Crystal  Symmetry  System  Method  Remark  Result
Si-I  -  Pt-S pair (Pt_Si–S_Si), charge 0, spin 1, about C3v symmetry, nucleus: Si with 1 Pt at 2.32 Å and 3 Si at 2.34 to 2.36 Å, 2.32 Å from the atom with the most spin, mean of 3 alike  hybrid DFT (HSE06)  the ground state is unsure; sensitive to the k-mesh  net unpaired spin inside the atomic Voronoi polyhedron 0.203 electrons; Ns↑ − Ns↓ in the atom's PAW sphere 0.016 electrons; p contribution to the site's PAW-sphere spin magnetisation 0.057 electrons; d-orbital spin population in the atom's PAW sphere 0.006 electrons
an O vacancy holding one H in amorphous Sn-Zn oxide (Sn:Zn = 1:1)  -  12 sampled sites that can trap electrons, Fermi level at the conduction band minimum  DD-PBE0  a learned potential made the glass; not checked against measurements  proportion of sites with equilibrium charge state +1 75 %; proportion of sites with equilibrium charge state -1 25 %
adsorbate-free Rh(111)  -  band of the C-C stretch of CH3 bonded to C (2 modes per cell) at the reacting site after the step ZnEt2 → ZnEt* + Et*, slab model with a cell area of 1.0 nm²  DFT-PBEsol  the product may have lower forms  mean length of the bonds involved in the stretch 1.511 Å
wurtzite AlN  P63mc  C-Ti pair (C_N–Ti_Al), charge +1, spin 1/2, about C3v symmetry, nucleus: Al with 4 N at 1.89 to 1.90 Å, 4.32 Å from the atom with the most spin, mean of 6 alike  hybrid DFT (HSE06)  -  net unpaired spin inside the atomic Voronoi polyhedron 0.002 electrons; p contribution to the site's PAW-sphere spin magnetisation 0.001 electrons; d-orbital spin population in the atom's PAW sphere 0.001 electrons
the gas-phase dissociative ionization e⁻ + Cu(nacnac)(C2H4) → Cu(nacnac) + C2H4⁺ + 2 e⁻  -  nacnac: N,N'-dimethyl-2,4-pentanediiminato  r2SCAN-D4//ωB97X-D3(BJ)  not checked against measurements  thermochemical threshold at 0 K 11.87 eV
fluorinated (001)-oriented m-HfO2 slab with 7.6 bridge-bonded F atoms per nm²  -  surface Hf atom (bonded to 4 O, 2 F and H; 1.1 Å below the adsorbate-free surface's top heavy atom) beside intact adsorbed SiH4, coverage = 0.95/nm2  r2SCAN ΔSCF on r2SCAN+rVV10 geometries  its lab check passed, but had no case like this; one of several forms of this termination; the surface is metastable, as it has a lower form; less sure for a transition metal in a compound  Hf 4f7/2 binding energy shift relative to the substrate peak 0.14 eV; initial-state contribution to the Hf 4f7/2 core-level shift relative to the substrate peak -0.13 eV; ΔBE_final(Hf 4f7/2) vs. substrate peak 0.27 eV
α-Al2O3  -  F-N pair (F_O–N_O), charge -1, spin 1/2, about C1 symmetry, nucleus: O with 4 Al at 1.82 to 2.01 Å, 3.46 Å from the atom with the most spin  r2SCAN on HSE06 geometries  this charge is never the stable one  CQ(¹⁷O) 1.86 MHz; net unpaired spin inside the atomic Voronoi polyhedron 0.020 electrons
vacancy-compensated, anion-doped Pca2₁ ZrO2 with N on 3.12% of anion sites and 1.56% of O sites empty  -  (001) film strained -2% biaxially, Zr32O61N2 model cell, O migrating across the cation planes during uniform switching via Pbcm  r2SCAN+rVV10  -  mean anion travel with respect to the cation sublattice 0.701 Å; anion effective charge Z_eff averaged over its displacement -1.95 e
amorphous Ga-Zn oxide (Ga:Zn = 5:1)  -  Zn atom (neighbours O at 1.99, 1.99, 2.01 and 2.48 Å; H at 1.71 Å; nearest metal Ga at 2.82 Å; 1.71 Å from the defect) at interstitial H (charge -1; as H on metal; nearest metals Zn at 1.7 Å, Ga at 1.7 Å, Zn at 2.5 Å, Ga at 2.9 Å and Ga at 3.1 Å)  HSE06 on r2SCAN geometries  such values missed their lab check; a learned potential made the glass; usually not the lowest form at this charge  ⁶⁷Zn quadrupole coupling C_Q (eQV_zz/h) 19.3 MHz; EFG tensor asymmetry 0.54
substitutional fluorine impurity (F_O) in amorphous In-Ga-Zn-O of composition In:Ga:Zn = 5:1:3  -  at an O position whose bonds measured 1.90 and 2.10 Å to Zn and 2.11 and 2.15 Å to In before the defect was created  HISS  a learned potential made the glass; not checked against measurements; one site in one model  Fermi level, counted upwards from the conduction band minimum, at which the ion takes two electrons and parts into a neutral O vacancy and a distant ion (charge +1) 0.58 eV
Ga on As's site near the interface of Al2O3 on In0.5Ga0.5As(110)  -  9.1 Å into the In0.5Ga0.5As from interface 2, the lower (110) face of In0.5Ga0.5As against Al2O3, at a site bonded to 2 Ga + 2 In, Fermi level at the VBM of In0.5Ga0.5As, against α-Ga and grey As  hybrid DFT (HSE06)  one site in one model; a hybrid's energy for a metal is a doubtful reference; not checked against measurements  defect formation energy in charge state +2 2.62 eV; defect formation energy in charge state +1 2.39 eV; defect formation energy in charge state 0 2.31 eV; defect formation energy in charge state -1 2.75 eV; defect formation energy in charge state -2 3.27 eV
fluorinated rutile SnO2(110) slab with 9.3 surface F per nm²  -  reaction Sn* + 4 F* + HI(g) → Sn vacancy + SnF3I(g) + HF(g) at a top Sn atom (originally bonded to 5 O and 1 F), in-plane supercell area: 1.29 nm2  ωB97M-V//r2SCAN+rVV10  r2SCAN+rVV10 missed its lab check on which materials etch; sensitive to the slab's thickness  energy of the overall reaction per atom removed 5.22 eV
Ga2O3 (amorphous)  -  O atom (bonded to 3 Ga; 3.93 Å from the defect) at an O vacancy (charge +2; the missing O was bonded to 3 Ga; nearest metals Ga at 2.2 Å, Ga at 2.5 Å, Ga at 2.5 Å, Ga at 3.0 Å and Ga at 3.6 Å)  DFT (r2SCAN)  not checked against measurements; a learned potential made the glass; without the cell's charged background, about 0.2 eV higher per unit of positive charge; with the core hole its sign may differ  O 1s binding energy shift in the initial-state approximation, relative to the O mean in the pristine film 0.02 eV; O 1s binding energy shift in the initial-state approximation, relative to the same atom without the defect -0.07 eV
ZrN (100) surface, no adsorbates  -  etch step CH3F(g) → CH3 (on 1 Zr) + F (on 1 Zr) (CH3F breaking its C-F bond), in-plane supercell area: 1.36 nm2  r2SCAN+rVV10  -  r(F-C) at the TS, bond broken 1.69 Å; lower bound on the imaginary-mode wavenumber of the transition state 829 cm-1
V at an Ta site in a-Ir45Ta55  -  averaged over sites  DFT (r2SCAN)  not checked against measurements; a learned potential made the glass; only 2 sites gave a value; sites were chosen for an easy hop of the host's atom  impurity–vacancy binding energy with a neighboring V_Ta (positive values mean attraction) -0.61 eV; energy barrier for hopping into an adjacent Ta vacancy 0.61 eV
ordered Hf0.5Zr0.5O2  Cmmm  Pd interstitial, best-case growth conditions for incorporation, μ_Pd = 0 eV with the elemental standard state as zero  r2SCAN with HSE06 band edges  a lower state may be missing; not checked against measurements  defect formation enthalpy with the Fermi energy at midgap 3.63 eV
amorphous In-Ga-Zn oxide (In:Ga:Zn = 2:1:3)  -  O atom (neighbours Ga at 1.88 Å (which has 4 O), In at 2.18 Å (5 O), In at 2.25 Å (4 O), In at 2.34 Å (5 O); 2.6 Å from the defect) at an O vacancy (charge 0; the missing O was bonded to 3 In; nearest metals In at 1.9 Å, In at 2.0 Å, In at 2.6 Å, Ga at 2.7 Å and Ga at 3.2 Å), 1 eV broadening, energy scale calibrated to ZnO's measured peak  r2SCAN with half a core hole  such values missed their lab check; a learned potential made the glass  O K-edge onset energy (σ = 0.25 Mb) 531.14 eV; intensity-weighted mean energy of the O K-edge absorption (528–548 eV) 538.40 eV; oxygen K-edge absorption peak energy (1st of 5 peaks) 532.4 eV; E_peak (O K-edge XAS, 2nd of 5 peaks) 533.8 eV; position of the 3rd of 5 oxygen K-edge X-ray absorption peaks 536.2 eV; O K-edge XAS peak position (4th of 5 peaks) 539.0 eV
amorphous In-Zn oxide (In:Zn = 1:3)  -  O atom (bonded to 1 In and 3 Zn; 3.17 Å from the defect) at an O vacancy holding one H (charge -1; as H on metal; the missing O was bonded to 2 In and 2 Zn; nearest metals Zn at 2.1 Å, In at 2.2 Å, In at 2.3 Å, Zn at 2.8 Å and Zn at 3.0 Å)  LAK on r2SCAN geometries  such values missed their lab check; a learned potential made the glass; it may ionize in a larger cell; metals trap two of the electrons, and in HSE06 such forms are almost never as stable as charge +1; the sign means little, as η is near 1  C_Q(¹⁷O) 2.13 MHz
W at the coincidence heterointerface of Cu(111) on Si-terminated 3C-SiC(111)  -  solute coverage 1 atom per 0.72 nm², 13:9 coincidence cell, 13.9° rotation, SiC strained -1.4% and -1.4%  RPBE  not checked against measurements; an idealized interface, with no sites tried inside the SiC  segregation energy at the most stable site, relative to a substitutional site in bulk Cu (negative = favorable segregation) -1.05 eV
SiCl3OH* → SiCl3* + OH* on tetragonal WSi2(112) (Si-terminated) with 12.9 O/nm² preadsorbed  -  periodic surface cell of 1.24 square nanometres  RPBE//rev-vdW-DF2  the surface itself rearranges; may include a further rebuilding of the surface; only an estimate, as no saddle converged  transition-state energy referenced to the vapour-phase reactant 1.79 eV
reaction Hf(HN(CH3)2)(N(CH3)2)3(NH2)* → Hf(N(CH3)2)3(NH2)* + HN(CH3)2* on Hf/N-terminated HfN(100)  -  -  optB88-vdW//rev-vdW-DF2  this method puts whole depositions too far uphill  reaction energy with each species adsorbed separately -0.72 eV
amorphous indium-gallium oxide (1:5 In:Ga)  -  Ga atom (bonded to 4 O; 2.67 Å from the defect) at interstitial H (charge -1; as H on metal; nearest metals Ga at 1.6 Å, Ga at 1.7 Å, Ga at 2.7 Å, Ga at 3.1 Å and Ga at 3.1 Å)  DFT (r2SCAN)  such values missed their lab check; a learned potential made the glass; usually not the lowest form at this charge  NQCC C_Q for Ga-71 17.5 MHz; EFG tensor asymmetry 0.53
near-interface copper interstitial in SiO2/Si(001) model 2  -  2.7 Å into the Si from interface 1, bonded to 1 O + 6 Si at charge +1, bonded to 1 O + 1 Si at charge -1  DFT (r2SCAN)  one site in one model; one charge is only metastable  ε(+1/0) − E_VBM, Si 0.91 eV
TS2 (Si–O bond cleavage, SiO2 model cluster Si(OSiH3)F2-OSiH3, aqueous F⁻ etchant)  -  4 further explicit waters, etchant at 1 mol/L, associative path; at this point: Si-O forms  B3LYP-D4/C-PCM  -  Si(central)–O(leaving) bond length 1.703 Å; imaginary-mode frequency νi (magnitude) 68 cm-1; forming Si–O bond distance 2.911 Å; angle between the forming bond and the leaving-group bond 77 degrees
amorphous SiO2 with 2.1 OSiMe3 and 2.1 OH per nm²  -  C atom (in C6H10; bonded to 2 C, and to Si of the surface) of reacted 3-hexyne (turned into C7H13 (with CH3 from the slab, on Si)), coverage 0.69 per nm²  r2SCAN+rVV10  one small patch, and a learned potential made the glass; the surface is metastable, as it has a lower form; other products may be lower  shortest C–C bond length 1.35 Å; d_max(C–C) 1.52 Å; r(C_ads–Si_surf) 1.88 Å; z − z(top heavy atom of the adsorbate-free surface) -0.1 Å
non-crystalline In–Ga–Zn oxide with [In]:[Ga]:[Zn] = 1:3:6  -  H atom (of a hydroxyl; nearest O at 0.983 and 1.85 Å; its O has Zn at 1.98 Å (which has 4 O), Zn at 2.15 Å (5 O), In at 2.33 Å (6 O)) at interstitial H (charge +1; as a hydroxyl; nearest metals Zn at 2.4 Å, Zn at 2.4 Å, Zn at 2.5 Å, In at 2.8 Å and Ga at 2.8 Å)  HSE06 on r2SCAN geometries  such values missed their lab check, which had only other elements; a learned potential made the glass; includes a lasting rearrangement of the glass  quadrupolar coupling C_Q(²H) 0.239 MHz; EFG tensor asymmetry 0.05
gaseous CS2  -  name: carbon disulfide  binary-encounter-Bethe (BEB) theory on G0W0 levels//ωB97X-D3(BJ)  not checked against measurements  ionization rate constant Kiz for Maxwellian electrons at Te = 2 eV 3.1e-16 m³/s; ionization rate constant Kiz for Maxwellian electrons at Te = 3 eV 2.4e-15 m³/s; ionization rate constant Kiz for Maxwellian electrons at Te = 5 eV 1.5e-14 m³/s; ionization rate constant Kiz for Maxwellian electrons at Te = 10 eV 7e-14 m³/s
perovskite superlattice with SrTiO3 and CaTiO3 layered parallel to the (110) plane  -  period of 2 + 2 cation planes, relaxed to zero stress, P-1 symmetry, axes apc ≤ bpc  PBEsol on r2SCAN+rVV10 geometries  not checked against measurements  mean Born effective charge Z*aa of Ti 7.08 e; average Ti Born charge Z* parallel to b 7.06 e; site-averaged BEC of Ti along c 6.92 e; mean Born effective charge Z*aa of O -3.18 e; average O Born charge Z* parallel to b -3.19 e; site-averaged BEC of O along c -3.15 e
aqueous hydrolysis of the Si-O bond joining SiH(CH3)2 and OSiH3 in a silylated-oxide or low-k-film cluster model, with water as the only reagent  -  in neat water with 3 additional explicit waters, direct route without adduct formation  PBE0-D3(BJ)/SMD//B3LYP-D4  this method missed its lab check  G_rel of the reactant complex (RC) at 25 °C, with the infinitely separated reactants set to zero 21.3 kJ/mol; activation free energy with respect to the isolated reactants at 25 °C (Si–O scission with new Si–O bond formation and 4 H transfers) 114.6 kJ/mol; Gibbs free energy of the product complex relative to the separated reactants at 25 °C 25.4 kJ/mol
wurtzite GaN  P63mc  F on N's site next to Ge on Ga's site, net spin 0 μB at charge +3 and 1 μB at charge +2  hybrid DFT (HSE06)  one charge is never the lowest (negative U); the pair isn't bound at some charges; one vibration describes it poorly; from an extrapolated curve; such values missed their lab check  Huang–Rhys factor in charge state +2, starting from the geometry of charge state +3 49
α-AlF3(01-12) at its sixfold site  -  top Al atom (originally bonded to 6 F) carrying 2 acac (the surface has 2 F fewer), 1.92 nm² cell  r2SCAN+rVV10  a state may be metastable  atoms-in-molecules (AIM) Bader charge of Al 2.65 e; summed ligand Bader charge -1.64 e; outward displacement Δz of the aluminum atom -0.01 Å; shortest bond distance from the Al atom to the surface 1.80 Å; CN of Al to the surface (remaining bonds, excluding ligands) 4
perovskite CaTiO3 with 1 Na for Ca and 1 Nb for Ti in 8 formula units  -  one quasi-random cell, stress-free, space group P1, pseudocubic axes a ≤ b ≤ c, single domain at 0 K and fixed strain  DFT-PBEsol  the same calculation in r2SCAN+rVV10 missed its lab check; the perovskite cell's tilts and polarity may come from its cation order; seems to include a switch that may be irreversible; the cell is polar, so this may be a frozen ferroelectric's response; r2SCAN+rVV10 overestimates undoped CaTiO3's permittivity  large-signal εr (E ∥ b, ±1 MV/cm) 172; change in b-axis polarization from 0 to 1 MV/cm, for the stiffer sign of the field 11.99 μC cm⁻²; energy storage density at 1 MV/cm along b, in the stiffer direction 4.67 J/cm³; b-axis polarisation at 1 MV/cm relative to zero field (softer sense) 18.22 μC cm⁻²; dielectric energy density at 1 MV/cm applied in the more easily polarised sense of the b axis 5.31 J/cm³